Formula; Symmetry; System; Method; Remark; Result
polar orthorhombic HfO2; Pca21, orthorhombic; +3% uniaxial strain along [100], other dimensions held; DFT (PBE); -; "reciprocal of the direction-averaged inverse hole effective mass 2.250 m_e; total energy per atom referenced to zero strain 8.168 meV per atom; longitudinal stress in uniaxial tension (+) or compression (−) 6.859 GPa"
monoclinic B2Al2N3P; Pm, monoclinic; -; MS2; -; reciprocal of the direction-averaged inverse hole effective mass 0.419 m_e
Zr3TiO6Se2; Pm; at 6 GPa; DFT (PBE); -; reciprocal of the direction-averaged inverse hole effective mass 0.564 m_e
monoclinic Sn2SiGe7C10; C2, monoclinic; +1.5% shear strain between [100] and [001]; DFT (r2SCAN); -; reciprocal of the direction-averaged inverse hole effective mass 0.358 m_e
tetragonal Y2ScAlO6; P4/mmm, tetragonal; -; DFT (PBEsol); doubtful; reciprocal of the direction-averaged inverse hole effective mass 0.706 m_e
tetragonal Ca2ZrTiO6; P4mm, tetragonal; -; DFT (r2SCAN); doubtful; reciprocal of the direction-averaged inverse hole effective mass 1.587 m_e
GaAlO3; Cm; -; SCAN; -; reciprocal of the direction-averaged inverse hole effective mass 3.687 m_e
hexagonal In2GaAlO6; P-6m2, hexagonal; -2.25% biaxial strain in the (0001) plane, other dimensions held; DFT (PBEsol); doubtful; reciprocal of the direction-averaged inverse hole effective mass 2.022 m_e
SnGeS2; Pmc21; -; SCAN; -; reciprocal of the direction-averaged inverse hole effective mass 0.560 m_e
cubic ZrCoP; F-43m, cubic; -; DFT (r2SCAN); -; "reciprocal of the direction-averaged inverse hole effective mass 1.178 m_e; Voigt–Reuss–Hill shear modulus 91.74 GPa; Hill-averaged Young's modulus 235.0 GPa; C11 319.1 GPa; C12 108.8 GPa"
CaPbHfTiO6; Pm; at 12 GPa; LAK; doubtful: the cells may differ in a second way, such as a distortion that only some of them made, so their differences needn't come from the stated change; reciprocal of the direction-averaged inverse hole effective mass 1.591 m_e
monoclinic Mg2SnGeN4; Pc, monoclinic; -; DFT (PBEsol); -; reciprocal of the direction-averaged inverse hole effective mass 0.500 m_e
trigonal Cd5ZnS3Se3; P3m1, trigonal; -; PBE+rVV10L; -; reciprocal of the direction-averaged inverse hole effective mass 0.276 m_e
monoclinic Si5GeN8; Cc, monoclinic; -2.4% uniaxial strain along [100], other dimensions held; GFN1-xTB (tight binding); doubtful; reciprocal of the direction-averaged inverse hole effective mass 2.385 m_e
tetragonal Pb3Ti2SnO9; P4mm, tetragonal; -; DFT (PBE); -; reciprocal of the direction-averaged inverse hole effective mass 0.552 m_e
orthorhombic InB2AlP4; Amm2, orthorhombic; -1% uniaxial strain along [001]; DFT (PBE); -; "reciprocal of the direction-averaged inverse hole effective mass 0.279 m_e; total energy per atom referenced to zero strain 0.972 meV per atom; longitudinal stress in uniaxial tension (+) or compression (−) -1.759 GPa"